DFT results

Task: estimate the LAK on r2SCAN geometries result for InP (F-43m) with Zr on 3.12% of the In sites (6.1×10²⁰ cm⁻³) (periodic array of neutral dopants, at the undoped r2SCAN+rVV10 lattice, site symmetry -42m, no spin-orbit coupling) (remark: not checked against measurements; another form is close in energy, and other methods may prefer it).
Answer: calculated average majority-spin Zr d-level energy in the gap above the valence-band edge 1.43 eV, calculated E$_{min}$(Zr d, majority spin, gap) − E$_{VBM}$ 1.37 eV, calculated highest energy of the majority-spin Zr d-like gap state above the top of the valence band 1.47 eV, electron filling of the spin-majority Zr d-derived gap level 100 % and Zr character of the majority spin in-gap Zr d level 66 %